First-principles data

| formula | system | functional | remark | result |
|---|---|---|---|---|
| reaction Mo((CH3)3CN)2(N(CH3)2)2* → Mo((CH3)3CN)(N(CH3)2)2* + (CH3)3CN* on Mo(110) precovered with 9.1 NH per nm² | in-plane cell area 1.75 nm² | harmonic transition-state theory on RPBE//rev-vdW-DF2 | the layer rearranges into a higher form than its reference, and a lower one may exist; may be too fast, as any rise to the separated fragments isn't counted | log10(reaction probability per collision from the gas) at 300 °C, site blocking by the layer ignored -62.0 |
| reaction Ru(PhEt)(chd)* → Ru(cyclo[C(CH2CH2)CHCHCHCHCH])(chd)* + H* on Ru(10-15) | PhEt: ethylbenzene, chd: 1,3-cyclohexadiene | harmonic transition-state theory on RPBE//rev-vdW-DF2 | - | log10 of the reactive sticking probability at 300 °C 0.0 |
| the reaction Cu(acac)2* → Cu(acac)* + acac* on Al-terminated θ-CuAl2(001) precovered with 1.6 acac per nm² | 1.83 nm² cell, acac: acetylacetonate | harmonic transition-state theory on r2SCAN+rVV10//rev-vdW-DF2 | the same calculation in rev-vdW-DF2 missed its lab check on clean surfaces' barriers; the barrier may be far too high, as the path may not begin at the reactant's lowest pose; the saddle has no imaginary mode on a rigid slab; the surface itself rearranges; may be too fast, as any rise to the separated fragments isn't counted | log10(reaction probability per collision from the gas) at 300 °C, site blocking by the layer ignored 0.0 |
| reaction Ir(acac)3* → Ir(CH3C(O)CC(CH3)O)(acac)2* + H* on Ir(111) precovered with 1.9 acac per nm² | 1.61 nm² cell, acac: acetylacetonate | harmonic transition-state theory on r2SCAN+rVV10//rev-vdW-DF2 | the same calculation in rev-vdW-DF2 missed its lab check on clean surfaces' barriers; the barrier may be too high, as the path starts above the reactants' lowest state; any barrier to entering the layer is left out; may be too fast, as any rise to the separated fragments isn't counted | log10(reaction probability per collision from the gas) at 300 °C, site blocking by the layer ignored -0.9 |
| the reaction AlCl* → Al* + Cl* on Al/Ni-terminated NiAl(110) precovered with 10.7 O per nm² | 0.94 nm² cell | harmonic transition-state theory on optB88-vdW//rev-vdW-DF2 | the same calculation in rev-vdW-DF2 missed its lab check on clean surfaces' barriers; the surface itself rearranges; any barrier to entering the layer is left out; only an estimate, as no saddle converged | log10(reaction probability per collision from the gas) at 300 °C, site blocking by the layer ignored 0.0 |
| HCl decomposition (HCl* → Cl* + H*) over N-modified Rh(111) with 6.0 N adatoms per nm² | in-plane cell area 1.01 nm² | harmonic transition-state theory on optB88-vdW//rev-vdW-DF2 | the same calculation in rev-vdW-DF2 missed its lab check on clean surfaces' barriers; the layer has a lower arrangement that the search missed; the layer rearranges into a lower form than its reference; any barrier to entering the layer is left out | log10(reaction probability per collision from the gas) at 300 °C, site blocking by the layer ignored 0.0 |
| dissociation of MoF6* into MoF5* and F* on the Si-terminated (112) surface of tetragonal MoSi2 precovered with 9.7 F atoms/nm² | in-plane cell area 1.24 nm² | harmonic transition-state theory on RPBE//rev-vdW-DF2 | the barrier may be too high, as the path starts above the reactants' lowest state; the surface itself rearranges; the layer rearranges into a higher form than its reference, and a lower one may exist; may include a further rebuilding of the surface; any barrier to entering the layer is left out | log10(reaction probability per collision from the gas) at 300 °C, site blocking by the layer ignored -15.7 |